DFT results

Formula & Symmetry & System & Method & Remark & Result \\
\hline
MnRhCoSi & F4̄3m & - & MACE-MPA-0 (machine-learned potential) & - & formation enthalpy -0.5 eV/atom \\
orthorhombic MnAl₆ & - & Au on the Mn site (AuMn), substituted fraction x = 1/4 & AM05 & doubtful: it includes the strain energy of another functional's geometry & ΔE_sub 1.0 eV \\